a-(HfO2)0.75(La2O3)0.25 was studied in r2SCAN+rVV10 (remark: a learned potential made the glass), where its harmonic phonon specific heat at 500 K equals 0.333 kJ/(kg K) and its harmonic phonon specific heat at 600 K equals 0.342 kJ/(kg K).
Within r2SCAN, amorphous Ni56Ta28P16 (remark: a learned potential made the glass) is found to have a harmonic phonon specific heat at 100 K of 0.161 kJ/(kg K), a harmonic phonon specific heat at 150 K of 0.209 kJ/(kg K), a harmonic phonon specific heat at 200 K of 0.235 kJ/(kg K), a harmonic phonon specific heat at 250 K of 0.249 kJ/(kg K), a harmonic phonon specific heat at 300 K of 0.258 kJ/(kg K) and a harmonic phonon specific heat at 400 K of 0.268 kJ/(kg K).